Simulation summary

non-crystalline SiO₂ with 4.1 surface OH groups per square nanometer, reaction O-[C5H13O2Si]* + HfI4 → O-HfI3* + [C5H13O2Si]I at a full inhibitor layer of trimethoxy(propyl)silane (bound by Si(nPr)(OMe)3 + H* → SiC5H13O2* + CH4O; 2.8 per nm²), less one molecule per cell,, supercell area of 1.45 nm² by ωB97M-V//r2SCAN+rVV10 (remark: not checked against measurements; one patch of a glass that a learned potential made; the slab has a lower form) → transition-state energy (relative to the separated reactants) 0.49 eV, activation barrier (from the adsorbed state) 2.15 eV, reaction energy (from the separated reactants to the adsorbed products) -0.73 eV, reaction energy (from the separated reactants to the separated products) 0.48 eV
clean (0001) facet of Co, reaction C6H6N* + H2O → aniline + OH* at a full inhibitor layer of aniline (bound by aniline → C6H6N* + ½ H2; 2.0 per nm²), supercell area of 1.47 nm² by r2SCAN+rVV10 (remark: this method missed its lab check on layers' densities and losses; an unconfirmed saddle; the reference surface isn't in its lowest form; the saddle covers only part of the step; the top comes before the co-reactant splits) → transition-state energy (relative to the separated reactants) -0.39 eV